Computed values

1. YAl₃O₆ (space group C2/c): PBEsol calculated smallest direct gap 4.753 eV
2. Ti₄AuN₃ (space group P6₃/mmc), chlorine atom occupying a nitrogen lattice site (site 1 of 2), 16.7% Cl: PBEsol+DMFT largest lasting moment of a d shell in the paramagnet 0.229 μB, largest instantaneous moment of a d shell 1.572 μB
3. Cu₃BiSe₄ (space group Pmn2₁), (010) surface, 13.7 Å film: r2SCAN surface energy 0.28 J/m²
4. V₆IrAl (space group Pm-3), neutral vanadium-on-iridium antisite defect, 32-atom cell: rSCAN density of states within about 0.4 eV of the Fermi level 0.894 states/eV per atom
5. HfMoSn2Se8 (space group C2/m): OFR2 (remark: not the ground state; doubtful: it includes the strain energy of another functional's geometry) formation energy -0.61 eV per atom
6. Lu₂Ru₂O₇ (space group Fd-3m), lead atom occupying a ruthenium lattice site, 1 in 8: HSE06 (remark: doubtful: it includes the strain energy of another functional's geometry) substitution energy 1.39 eV
7. Fe₃IrSi₄ (space group R3), neutral silicon vacancy defect (next to 5 Fe, 2 Ir and 6 Si), 32-atom cell: HISS density of states within about 0.4 eV of the Fermi level 0.151 states/eV per atom, spin polarisation near the Fermi level 21.35 %, net spin moment of the cell 20.65 μB, largest spin moment on one atom 2.338 μB
8. La₂FeSnO₆ (space group R-3), (11-20) surface, 5.8 Å film: HSE06 (remark: not the ground state) net magnetic moment 0.40 μB per atom
9. Ni₃Te₂Se₄ (space group C2/m), (010) surface, 5.5 Å film: r2SCAN+rVV10 density of states within about 0.2 eV of the Fermi level 0.605 states/eV per atom
10. Cu3VSe2S2 (space group Cmm2): AM05 formation energy -0.53 eV per atom
11. TiW3 (space group Immm), (010) surface, 6.6 Å film: HSEsol calculated band gap 0.00 eV
12. AgInTiS₃ (space group Cmcm), (010) surface, 15.1 Å film: r2SCAN ionization potential 4.43 eV
13. Mn₃Ir₃Co₃Pb₂Si (space group Imm2): MACE-MPA-0 (machine-learned potential) (remark: doubtful: it relaxed to a cell whose proportions differ from the given one's by over 8%) formation energy 0.00 eV per atom
14. BaMgGe (space group P213), neutral Mg interstitial, 24-atom cell, from the pure elements: PET-OMat-S (machine-learned potential) formation energy 1.42 eV
15. V₅MoRu₂C₂N₂ (space group C2): r2SCAN mean distance from Mo to its 3 nearest neighbours 2.096 Å, mean distance from V to its 3 nearest neighbours 2.025 Å
16. WTe2 (space group Pmn21): HSE06 density of states within about 0.4 eV of the Fermi level 0.140 states/eV per atom
17. Pt₂Ag₅, slab cut parallel to the (100) plane, about 9 Å thick ({310} on the underlying cubic axes), with Hg for the outermost Ag: PBEsol work function 5.01 eV
18. In₃GaAl₂Sb₆ (space group P2), mercury atom occupying an indium lattice site (site 1 of 2), 1 in 6: HSE06 calculated widest gap near the Fermi level 0.651 eV, calculated gap between filled and empty levels 0.000 eV
19. Pb4SnSeTe4 (space group R-3m), (11-20) surface, 9.0 Å film: optB88-vdW calculated band gap 0.82 eV
20. ZrTiGeSi₃ (space group C2): MACE-MPA-0 (machine-learned potential) (remark: without LO-TO splitting) highest zone-center phonon frequency 327 cm⁻¹
21. Nb₂TiVO₈ (space group Imm2), fluorine atom occupying an oxygen lattice site (site 1 of 4), 1 in 24: r2SCAN+rVV10 density of states within about 0.4 eV of the Fermi level 0.310 states/eV per atom, spin polarisation near the Fermi level 65.55 %, net spin moment of the cell 9.992 μB, largest spin moment on one atom 1.950 μB
22. CaLaCuTe₃ (space group P2₁/m), (010) surface, 4.3 Å film: HSE06 calculated smallest direct gap 2.616 eV
23. Cs₂Au₂SnS₄ (space group C2/c), bismuth atom occupying a tin lattice site, 1 in 4: r2SCAN+rVV10 net spin moment of the cell 1 μB, largest spin moment on one atom 0.158 μB
24. Rb2TeO4 (space group I4/mmm), N substituting for O (next to 2 Te), 1 in 20: r2SCAN net spin moment of the cell 1 μB, largest spin moment on one atom 0.713 μB